Crystal; Space group; Theory; Remark; ΔEf [eV atom⁻¹]; lab value
cubic Mn2FeGa; -; LDA; doubtful; -0.06; -
monoclinic PdPtAg10; C2/m, no. 12; optB88-vdW; doubtful: it includes the strain energy of another functional's geometry; -0.01; -
monoclinic Co4Ni2Pt3; C2/m, no. 12; SOGGA11; -; -0.08; -
rhombohedral Mg7Se6Te; R3m, no. 160; LDA; doubtful: it includes the strain energy of another functional's geometry; -1.11; -
CdLaZnIn2; I-4m2; OFR2; -; -0.39; -
D03 Mg3Y; -; rSCAN; -; -0.10; -
tetragonal Ti2MoGa; P4/mmm, no. 123; PET-OMat-S (machine-learned potential); -; -0.39; -
cubic Ba2NaIn; Fm-3m, no. 225; PBEsol; -; -0.23; -
trigonal KRhS2; P-3m1, no. 164; r2SCAN; -; -0.94; -
tetragonal La3AuIn2; P4/mmm, no. 123; HSE06; -; -0.68; -
Cd3Zn3SeOTe4; Cm; r2SCAN; -; -0.56; -
trigonal ordered Ga0.5Al1.5NP; P3m1, no. 156; PET-OMat-S (machine-learned potential); -; -0.53; -
tetragonal Hg2BC2; I4/mmm, no. 139; HSE06; -; 1.33; -
orthorhombic TaMo2; Cmmm, no. 65; PBEsol; -; -0.15; -
monoclinic ordered Hf3Ta0.5Nb0.5Al2; C2/m, no. 12; rev-vdW-DF2; doubtful: it includes the strain energy of another functional's geometry; -0.27; -
trigonal Hf4CN3; P-3m1, no. 164; HSE06; doubtful: it includes the strain energy of another functional's geometry; -1.53; -
monoclinic Al4SnO8; C2/m, no. 12; PBEsol; -; -2.74; -
tetragonal Cu3ZnGa2; P4/mmm, no. 123; r2SCAN; -; -0.04; -
hexagonal Ti4GaB2S; P-6m2, no. 187; PBEsol; -; -0.81; -
orthorhombic NiPt3; Pmmm, no. 47; r²SCAN+rVV10; doubtful: it includes the strain energy of another functional's geometry; -0.05; -
tetragonal Cu3Si; P4/mmm, no. 123; HSE06; -; 0.08; Cu3Si (phase not stated): formation enthalpy = -13.6 kJ/mol, or -0.0352 eV/atom
hexagonal MoTaAlC; P-6m2, no. 187; PBEsol; -; -0.39; -
tetragonal LaAgAlSi2; I4mm, no. 107; r2SCAN; -; -0.36; -
Ti2RhSi2; P4/mbm; PBEsol; -; -0.96; -